Calculated properties

the study of a defect (r²SCAN+rVV10, against HSE06's band edges) gives interstitial H in Cd4SiSe6 in Cc a defect formation energy of interstitial hydrogen in the +1 charge state for EF at the top of the valence band of 0.07 eV and a defect formation energy (DFE) with EF at the center of the band gap, under defect-favoring growth conditions of 0.97 eV.

the study of a defect (r²SCAN+rVV10, against HSE06's band edges) predicts that interstitial H in K3Cu3Nb2Se8 in C2/c has a defect formation energy of interstitial hydrogen in the +1 charge state for EF at the top of the valence band of 0.88 eV and a defect formation energy (DFE) with EF at the center of the band gap, under defect-favoring growth conditions of 2.09 eV.

the study of a defect (r²SCAN, against HSE06's band edges) predicts that interstitial H in Tl2Re3Se6 in C2/c has a defect formation energy of interstitial hydrogen in the +1 charge state for EF at the top of the valence band of 0.91 eV and a defect formation energy (DFE) with EF at the center of the band gap, under defect-favoring growth conditions of 1.32 eV.

the study of a defect (r²SCAN+rVV10, against HSE06's band edges) predicts that Hᵢ in Sr₂RhTaO₆ in #14 has a defect formation energy of interstitial hydrogen in the +1 charge state for EF at the top of the valence band of -0.12 eV.

the study of a defect (r²SCAN, against HSE06's band edges) gives Hᵢ in Y₂HfS₅ in #62 a defect formation energy of interstitial hydrogen in the +1 charge state for EF at the top of the valence band of 0.26 eV and a defect formation energy (DFE) with EF at the center of the band gap, under defect-favoring growth conditions of 1.29 eV.

the study of a defect (r²SCAN+rVV10, against HSE06's band edges) gives interstitial H in CsErSiS4 in P212121 a defect formation energy of interstitial hydrogen in the +1 charge state for EF at the top of the valence band of -0.25 eV and a defect formation energy (DFE) with EF at the center of the band gap, under defect-favoring growth conditions of 1.73 eV.